Simulation summary

Within r²SCAN, In3AlAs2Sb2 in Cmm2 (uniaxial [010] strain of +0.5%) is found to have an E_strained − E_unstrained of 0.178 meV atom⁻¹ and a σ_uniaxial (tensile > 0) of 0.376 GPa.

Within GGA-PBEsol, CsZn2BO3Cl2 in R32 (-1.5% biaxial strain in the (0001) plane) is found to have an E_strained − E_unstrained of 3.110 meV atom⁻¹ and an avg. in-plane stress (+ = tension) of -1.453 GPa.

Within r²SCAN, ZrTiPt2Si2 in P-4m2 (-0.8% biaxial strain in the (100) plane) is found to have an E_strained − E_unstrained of 2.202 meV atom⁻¹ and an avg. in-plane stress (+ = tension) of -2.493 GPa.

Within LDA, Pb4Cd2S3Se3 in C2/m (uniaxial [010] strain of +1.5%) is found to have an E_strained − E_unstrained of 1.240 meV atom⁻¹ and a σ_uniaxial (tensile > 0) of 1.096 GPa.